DFT results

Crystal & Symmetry & Method & ΔEf [eV atom⁻¹] \\
\hline
Li7Y3Ag2P6 & P31m & r²SCAN & -1.03 \\
LiOsSi & Pnma & r²SCAN & -0.34 \\